First-principles data

When In diffusion along the (10-12)[1-210] symmetric tilt grain boundary in hcp Ru is calculated with DFT (r2SCAN) (remark: this method missed its lab check), the segregation energy relative to the most stable site in bulk Ru (negative = favourable) is -0.67 eV.